Calculated properties

Calculations on CuSc3SiS7 [P63] with DFT-r2SCAN yield a formation energy per atom of -1.52 eV atom⁻¹.
With DFT-r2SCAN, we obtain for HfZr2 [Cmcm, No. 63] a formation energy per atom of 0.01 eV atom⁻¹.
Calculations on Pd30Rh6Te23 [P1, No. 1] with DFT-r2SCAN yield a formation energy per atom of -0.34 eV atom⁻¹.
With DFT-PBEsol, we obtain for ordered NiGa0.5Al0.5 [P4/mmm, No. 123] a formation energy per atom of -0.55 eV atom⁻¹.
With DFT-r2SCAN, we obtain for Sr4As2O [P4/nmm, No. 129] a formation energy per atom of -1.78 eV atom⁻¹.
With DFT-HSE06, we obtain for Sc2Zr5O13 [R3, No. 146] a formation energy per atom of -3.59 eV atom⁻¹.
Calculations on brookite (titanium dioxide) with r²SCAN+U yield a formation energy per atom of -3.30 eV atom⁻¹. In experiments on it, the formation enthalpy is -941.8 kJ/mol (brookite, 298 K).
With DFT-r2SCAN, we obtain for Ca3SiO5 (tricalcium silicate) [I4/mcm, No. 140] a formation energy per atom of -3.24 eV atom⁻¹. Measurements on Ca3SiO5 (phase not stated) find a formation enthalpy of -2881 kJ/mol (298 K).
Calculations on Li4Mg7Co2Ni12Cu4Bi16 [R-3m, No. 166] with DFT-r2SCAN yield a formation energy per atom of -0.10 eV atom⁻¹.
Calculations on Ti2SnB2 [P-6m2, No. 187] with DFT-r2SCAN yield a formation energy per atom of -0.81 eV atom⁻¹.
Calculations on Ag3VO4 [I-42m] with r²SCAN+rVV10 yield a formation energy per atom of -1.23 eV atom⁻¹.
Calculations on TlCl [Pnma] with r²SCAN+rVV10 yield a formation energy per atom of -1.20 eV atom⁻¹. When TlCl (cubic, Pm-3m) is measured, the formation enthalpy is -204 kJ/mol (298 K).
Calculations on Sn2(BF4)F3 [Pnma, No. 62] with DFT-r2SCAN yield a formation energy per atom of -2.71 eV atom⁻¹.
With r²SCAN+rVV10, we obtain for InSCl [F-43m, No. 216] a formation energy per atom of -1.03 eV atom⁻¹.
With DFT-r2SCAN, we obtain for La7RhTi7NbSb8O48 [P3, No. 143] a formation energy per atom of -2.69 eV atom⁻¹.
With r²SCAN+rVV10, we obtain for Na2Ti5B12 [R-3m, No. 166] a formation energy per atom of -0.85 eV atom⁻¹.
Calculations on Si35C37 [P3m1, No. 156] with DFT-HSE06 yield a formation energy per atom of -0.22 eV atom⁻¹.
Calculations on Sr2SnTe4 [Ama2, No. 40] with r²SCAN+rVV10 yield a formation energy per atom of -1.20 eV atom⁻¹.
Calculations on Ni3CrMoO8(SO4) [P-1, No. 2] with r²SCAN+D4 yield a formation energy per atom of -1.66 eV atom⁻¹.
Calculations on Tl3Y5O12 [R-3, No. 148] with DFT-HSE06 yield a formation energy per atom of -2.52 eV atom⁻¹.
With DFT-r2SCAN, we obtain for ordered Ga0.5Al0.5N [Pna2_1, No. 33] a formation energy per atom of -1.14 eV atom⁻¹.
Calculations on NaBi2FeO6 [R3, No. 146] with r²SCAN+U+rVV10 yield a formation energy per atom of -1.43 eV atom⁻¹.
With DFT-r2SCAN, we obtain for K2NiCu4F2 [P4/nmm, No. 129] a formation energy per atom of -1.11 eV atom⁻¹.
With r²SCAN+rVV10, we obtain for As2Te2S [R-3m, No. 166] a formation energy per atom of -0.04 eV atom⁻¹.